Calculated properties

RPBE on r2SCAN+rVV10 geometries run on single Fe atom on free-standing monolayer 1H-WSe2 with a single W vacancy (remark: the same calculation in r2SCAN+rVV10 missed its lab check) finished: maximum binding energy over all sites, relative to the free atom (positive = bound) = 6.79 eV, most favourable site energy, adatom on the perfect sheet taken as zero = -5.96 eV
HSE06 on r2SCAN geometries run on InGaZnO4 (amorphous), O atom (bonded to 1 In and 2 Ga; 2.93 Å from the defect) at an O vacancy holding two H (charge +2; as one H on metal and a hydroxyl; the missing O was bonded to 3 In and 1 Zn; nearest metals In at 2.0 Å, In at 2.3 Å, In at 2.4 Å, Zn at 2.4 Å and Zn at 3.0 Å) (remark: such values missed their lab check; a learned potential made the glass) finished: nuclear quadrupole coupling constant C_Q of ¹⁷O = -4.59 MHz
HSE06 run on β-silicon nitride, point defect Ag_Si, total magnetic moment 1 μB for q = -2 and 0 μB for q = -3 (remark: such values missed their lab check) finished: PL FWHM (0 K, electron capture, initial charge -2) = 0.47 eV, emission linewidth at 0 K for hole capture by the -3 charge state = 0.48 eV
a mean-field microkinetic model on RPBE//rev-vdW-DF2 (worse than guessing on published processes) run on Ru(tmm)(CO)3/purge/O3/purge/H2/purge sequence for thermal ALD of Ru on Ru(10-15), doses: 10 Pa for 2 s then 100 Pa for 10 s then 100 Pa for 10 s, with 5 s purges, tmm: trimethylenemethane (remark: this model missed its lab check; every site acts as a step edge in the model; the precursor already loosens a ligand as it lands; the model has no sink for the precursor's carbon, so any that stays limits growth; etching; that may be false, as this functional puts deposition too far uphill; the outcome rests on a by-product's vapour pressure, which is very unsure; etching may be this functional's error) finished: net Ru atom uptake per ALD cycle at 400 °C = -22000 atoms/nm²
scalar-relativistic LDA run on isolated neutral Sr–I atom pair, lowest-energy spin-unrestricted solution found (remark: unlike r2SCAN's) finished: net number of unpaired spins at a separation of 1.1 Å = 1, net number of unpaired spins at a separation of 1.4 Å = 1
a collision-limit estimate on r2SCAN-D4//PBE0-D3(BJ) run on gas-phase reaction [CdBr2]2 → 2 CdBr2 (remark: not checked against measurements) finished: upper limit of log10 k∞ (k∞ in s⁻¹) at 200 °C = 6.4, upper limit of log10 k∞ (k∞ in s⁻¹) at 300 °C = 8.2, upper limit of log10 k∞ (k∞ in s⁻¹) at 400 °C = 9.4
ωB97M-V//ωB97X-D3(BJ) run on gaseous Mo(iPrCp)H, name: hydrido(isopropylcyclopentadienyl)molybdenum (remark: a ground state's spin is unsure) finished: molybdenum 4d content of the orbital containing the added electron in the relaxed negative ion = 41 %, molybdenum 5s content of the orbital containing the added electron in the relaxed negative ion = 39 %, carbon 2p content of the orbital containing the added electron in the relaxed negative ion = 12 %, portion of the geometry-optimised anion's extra-electron orbital falling outside the shells occupied in the free atoms = 6 %, RMS radius of the excess-electron orbital in the relaxed anion = 2.1 Å
LAK on r2SCAN geometries run on amorphous InGaO_x (In/Ga = 3/1), In atom (bonded to 5 O; to 6 O without the defect; 2.04 Å from the defect) at an O vacancy holding one H (charge -1; as H on metal; the missing O was bonded to 1 In and 2 Ga; nearest metals Ga at 1.7 Å, Ga at 1.9 Å, In at 2.0 Å, In at 3.2 Å and Ga at 3.2 Å) (remark: such values missed their lab check, which had only other elements; a learned potential made the glass; it may ionize in a larger cell; metals trap two of the electrons, and in HSE06 such forms are almost never as stable as charge +1; the sign means little, as η is near 1) finished: C_Q(¹¹⁵In) = 118 MHz